compound & space group & case & theory & result \\
\hline
orthorhombic Ti₃AgCu₄ intermetallic & Pmm2 & - & r2SCAN+rVV10 & DOS near EF (about ±0.4 eV) 0.739 states/eV per atom \\
Cd4ZnSe2Te3 & C2 & Sb substituting for Te (site 3 of 3), 1 in 9 & r²SCAN & a 6.265 Å; length of lattice vector b 31.83 Å; lattice parameter c 4.389 Å; mean dopant–neighbour distance over the 4 closest atoms 2.702 Å; relative change in volume per atom -0.151 % \\